formula	system	method	remark	adsorption energy prior to reaction (negative values indicate binding) [eV]	energy of reaction ΔE<sub>r</sub> (reactants and products both separated) [eV]	ΔE from infinitely separated reactants to infinitely separated products for the best of the sites tested [eV]	pre-desorption reaction energy E<sub>rxn</sub> (vs. separated reactants) [eV]	ΔE for desorption of the volatile product [eV]
α-cristobalite SiO<sub>2</sub>(101) surface with 4.9 single silanol groups/nm²	reaction O-Ta(NMe2)2(OH)2* + H2O → O-Ta(NMe2)(OH)3* + HNMe2 (co-reactant's ligand exchange; following O-H* + Ta(NMe2)5 → O-Ta(NMe2)4* + HNMe2 and then O-Ta(NMe2)4* + H2O → O-Ta(NMe2)3(OH)* + HNMe2 and then O-Ta(NMe2)3(OH)* + H2O → O-Ta(NMe2)2(OH)2* + HNMe2; the grafted Ta is bonded to one O and one OH of the surface), cell area 1.63 nm²	RPBE//r²SCAN+rVV10	not checked against measurements	-0.25	-0.38	-0.74	-0.98	0.60